Calculated properties

InSbSe2Te, nanosheet by PBEsol -> CBM effective mass 0.25 m₀
Ga4Sb3As (space group Cm) by MACE-MPA-0 (machine-learned potential) -> mean atomic volume 28 Å³/atom